DFT results

compound & case & method & remark & result \\
\hline
amorphous 1:3:6 indium-gallium-zinc oxide & 21 Ga atoms, no defects, quench #5 & LAK on r2SCAN geometries & such values missed their lab check; a learned potential made the glass & mean absolute ⁷¹Ga quadrupolar coupling constant C_Q over all sites 15.9 MHz; mean absolute ⁷¹Ga quadrupolar coupling constant C_Q over the 15 sites coordinated by 4 O atoms 14.7 MHz; mean absolute ⁷¹Ga quadrupolar coupling constant C_Q over the 6 sites coordinated by 5 O atoms 18.7 MHz \\
amorphous 3:2:1 indium-gallium-zinc oxide & 24 Ga atoms, no defects, quench #3 & LAK on r2SCAN geometries & such values missed their lab check; a learned potential made the glass & mean absolute ⁷¹Ga quadrupolar coupling constant C_Q over all sites 16.5 MHz; mean absolute ⁷¹Ga quadrupolar coupling constant C_Q over the 14 sites coordinated by 4 O atoms 17.0 MHz; mean absolute ⁷¹Ga quadrupolar coupling constant C_Q over the 10 sites coordinated by 5 O atoms 15.7 MHz \\
amorphous 1:2:1 indium-gallium-zinc oxide & 36 Ga atoms, no defects, quench #5 & r2SCAN with semicore states & such values missed their lab check; a learned potential made the glass & mean absolute ⁷¹Ga quadrupolar coupling constant C_Q over all sites 18.7 MHz; mean absolute ⁷¹Ga quadrupolar coupling constant C_Q over the 27 sites coordinated by 4 O atoms 19.4 MHz; mean absolute ⁷¹Ga quadrupolar coupling constant C_Q over the 9 sites coordinated by 5 O atoms 16.5 MHz \\
amorphous In-Ga-Zn oxide (In:Ga:Zn = 2:1:3) & 12 Ga atoms, defect-free, quenched sample 4 & r2SCAN with semicore states & such values missed their lab check; a learned potential made the glass & mean absolute ⁷¹Ga quadrupolar coupling constant C_Q over all sites 16.3 MHz; mean absolute ⁷¹Ga quadrupolar coupling constant C_Q over the 10 sites coordinated by 4 O atoms 15.9 MHz \\